DFT results

r2SCAN gives Al4Ga4Mn4Y in I4/mmm a formation energy per atom of -0.34 eV per atom.